DFT results

| Formula | Symmetry | Method | Remark | Result |
|---|---|---|---|---|
| AgWO3 | Pm-3m | GGA-PBEsol | - | volume per atom 11.8 Å3/atom |
| Ti2N2FBr | Pmm2 | SevenNet-0+D3(BJ) (machine-learned potential) | without LO-TO splitting | highest phonon wavenumber at q = 0 (without LO–TO splitting) 551 cm-1 |